Calculated properties

compound, symmetry, theory, result
stephanite (Ag₅SbS₄), -, DFT (r2SCAN), "hole mass along the a-axis 0.64 m₀; hole effective mass along c 1.8 m₀; b-axis hole mass m_h,b 8.8 m₀"
Cu3Mn(SeO3)4, P-1, r²SCAN+U, number of electrons in occupied 2p states per O atom 4.8; mean energy of the filled oxygen 2p states measured from the valence band edge -4.05 eV
BaBiCuSe₃, P2₁/m, r²SCAN+rVV10, electron effective mass 0.34 m₀
La6Rh2Ir, P21/c, DFT (r2SCAN), average volume per atom 31 A^3/atom
ZrTi₂O, Cmmm, DFT (r2SCAN), ε′(633 nm) -0.33; ε″(633 nm) 26
SrCaAuAl, Amm2, DFT (r2SCAN), reflectance at 450 nm 49 %; reflectance at 550 nm 58 %; reflectance at 633 nm 68 %; reflectance at 650 nm 69 %
PdCrTeO6, P42nm, DFT (r2SCAN), number of electrons in occupied 5p states per Te atom 1.3; mean energy of the filled tellurium 5p states measured from the Fermi level -7.45 eV; number of electrons in occupied 2p states per O atom 5.0; mean energy of the filled oxygen 2p states measured from the Fermi level -4.68 eV
CuAlTeSe, Cc, r²SCAN shifted to the HSE06 gap, "calculated onset energy in excess of the band gap E_g 0.17 eV; absorption threshold for vertical transitions at α = 10 μm⁻¹ 3.12 eV; linear absorption coefficient (direct transitions, 589 nm) 0.00 per μm; ideal solar cell efficiency for a 0.5 μm thick absorber with direct absorption only 15.3 %"
UOIBr, Pc, r²SCAN+rVV10 shifted to the HSE06 gap, static index of refraction (electronic only) 2.37; optical dielectric constant 5.64; refractive index at 589 nm 2.82; birefringence in the long-wavelength limit 0.202; refractive-index anisotropy at 589 nm 0.722; absorption threshold for vertical transitions at α = 1 μm⁻¹ 1.83 eV
Ti₈O₁₃, R3̄, r²SCAN+U shifted to the HSE06 gap, "calculated onset energy in excess of the band gap E_g 0.00 eV; absorption threshold for vertical transitions at α = 10 μm⁻¹ 1.98 eV; linear absorption coefficient (direct transitions, 589 nm) 15 per μm; ideal solar cell efficiency for a 0.5 μm thick absorber with direct absorption only 26.3 %"
Mg3HfZr3, P63/m, DFT (r2SCAN), average volume per atom 22 A^3/atom
Ba₂Ir₂Zn₃Ga, Cm, DFT (r2SCAN), minimum Ir–Ga interatomic distance 2.53 Å; minimum Ir–Zn interatomic distance 2.53 Å; minimum Ba–Ir interatomic distance 3.09 Å